RPBE predicts that Cl adatom on a bare Ru(10-10) slab (adsorbate loading of 1.09 per nm²) has a shortest adsorbate–surface Cl–Ru distance of 2.43 Å.